First-principles data

formula, space group, system, theory, ΔEf [eV]
WMo2GaB3, Cmcm, "neutral Ga vacancy, Ga-rich", r2SCAN meta-GGA, 0.14
tetragonal ZnBeS2, No. 122, "neutral Zn monovacancy, Zn-rich", r2SCAN meta-GGA, 4.73
monoclinic LiY2AgTe4, No. 4, "neutral Te monovacancy, Te-rich", r²SCAN+rVV10, 3.03
orthorhombic Ti4CuAu3, No. 59, "neutral Cu monovacancy, Cu-rich", r2SCAN meta-GGA, 1.62
Sr3LaSbTe3, P4/mmm, "neutral Te vacancy, Te-rich", r²SCAN+rVV10, 3.89
rhombohedral Bi2Sn3Se6, No. 166, "neutral Bi monovacancy, Bi-rich", r²SCAN+rVV10, 1.45
cubic Ba8MgSc3Nb4O24, No. 221, "neutral O monovacancy, O-rich", r2SCAN meta-GGA, -0.06
monoclinic MgVO2, No. 13, "neutral Mg monovacancy, Mg-rich", r2SCAN meta-GGA, 1.80
trigonal HfTi2Sn3B2O9N2, No. 143, "neutral N monovacancy, N-rich", r2SCAN meta-GGA, 8.38
MnCoNiGe, F-43m, "neutral Co vacancy, Co-rich", r2SCAN meta-GGA, -0.10
monoclinic Ta3Ni5Sb5, No. 5, "neutral Ni monovacancy, Ni-rich", r2SCAN meta-GGA, 1.53
monoclinic Ti8TaW11N20, No. 6, "neutral N monovacancy, N-rich", r2SCAN meta-GGA, 2.51
Si5As6O25, R3, "neutral O vacancy, O-rich", r2SCAN meta-GGA, 1.79
trigonal KNbTeO6, No. 149, "neutral O monovacancy, O-rich", r2SCAN meta-GGA, 2.18
Ba2Cu2HfTe5, C2/m, "neutral Cu vacancy, Cu-rich", r2SCAN meta-GGA, 0.21
NiWN2, P63/mmc, "neutral N vacancy, N-rich", r2SCAN meta-GGA, 2.09
hexagonal V2Ge2N, No. 194, "neutral Ge monovacancy, Ge-rich", r2SCAN meta-GGA, 0.60
Li2Si2O5, Pbcn, "neutral O vacancy, O-rich", r2SCAN meta-GGA, 5.65
hexagonal Sr3CuAsTe2, No. 194, "neutral Te monovacancy, Te-rich", r²SCAN+rVV10, 4.35
monoclinic Na4Ni5Nb2O12, No. 3, "neutral Ni monovacancy, Ni-rich", r²SCAN+U, 1.32
hexagonal ScZr2SnN2, No. 194, "neutral N monovacancy, N-rich", r2SCAN meta-GGA, 3.77
orthorhombic Ra3SnSi3Se, No. 62, "neutral Se monovacancy, Se-rich", r²SCAN+rVV10, 4.74
berndtite (tin disulfide), No. 164, "neutral S monovacancy, S-rich", HSE06+D3, 2.42
orthorhombic Cr2GeN, No. 63, "neutral N monovacancy, N-rich", r2SCAN meta-GGA, 2.18